Computed values

NiPS (space group P21/c) by r2SCAN meta-GGA => reflectance at 450 nm 44 %, reflectance at 550 nm 46 %, reflectance at 633 nm 49 %, reflectance at 650 nm 48 %
BaRhGa3 (space group Imma) by r2SCAN meta-GGA => ε_2 at 3 eV excluding the intraband (Drude) term 13, ε_2 at 5 eV excluding the intraband (Drude) term 5.5
SrIr2Sb2 (space group C2/m) by r2SCAN meta-GGA => unscreened plasma frequency 3.77 eV, v_F,rms 6.17 ×10⁵ m/s, ρ·λ 22.0 ×10⁻¹⁶ Ω m², lowest plasma frequency ω_p 3.07 eV, largest principal plasma frequency 4.13 eV, resistivity–mean free path product along the best axis 18.0 ×10⁻¹⁶ Ω m²
Hf3InN (space group Cmcm) by r2SCAN meta-GGA => elastic shear modulus 84.5 GPa, E 213 GPa, Poisson's ratio σ 0.26, density 12.5 g/cc, modulus of hydrostatic compression 148 GPa, A_U 0.37
InUBr6 (space group R-3) by r2SCAN+U shifted to the HSE06 gap => theoretical absorption onset energy minus bandgap 0.11 eV, threshold energy for direct absorption of 10 per micrometer 1.88 eV, optical absorption coefficient for vertical transitions at a wavelength of 589 nm 42 per μm, ideal solar cell efficiency for a 0.5 μm thick absorber with direct absorption only 21.7 %
ordered Sr0.5Ca0.5Mg (space group P4/mmm) by r2SCAN meta-GGA => ε_2 at 3 eV excluding the intraband (Drude) term 4.8, ε_2 at 5 eV excluding the intraband (Drude) term 1.7
BaPd6Ga4 (space group P-6m2) by r2SCAN meta-GGA => minimum palladium–gallium bond distance d_min 2.55 Å, minimum barium–palladium bond distance d_min 3.29 Å
AgHgSe (space group C2/m) by r2SCAN+rVV10 shifted to the HSE06 gap => refractive index in the long-wavelength limit 3.26, high-frequency dielectric constant 10.6, refractive index at a wavelength of 589 nm 4.27, optical anisotropy Δn in the long-wavelength limit 1.048, birefringence (λ = 589 nm) 2.474, threshold energy for direct absorption of 1 per micrometer 1.70 eV